We ran HSE06 with spin-orbit coupling where it matters, averaged at 300 K, over all directions on BeAlAsSe [R3m, rhombohedral] and found that its avg. mh* at the HSE06 level is 0.43 m0.
We ran HSE06 with spin-orbit coupling where it matters, averaged at 300 K, over all directions on ZnIn2GeN4 [I-4, tetragonal] (carriers: holes) and found that its avg. mh* at the HSE06 level is 0.94 m0.